Computed values

formula & symmetry & theory & remark & formation energy referenced to the P4/mmm phases of NiFe and NiMn [meV per atom] \\
\hline
intermetallic Ni$_2$MnFe & P4/mmm & HSE & doubtful: it includes the strain energy of another functional's geometry & 265.4 \\
intermetallic Ni$_4$MnFe$_3$ & I4/mmm & HSE & doubtful: it includes the strain energy of another functional's geometry & 117.6 \\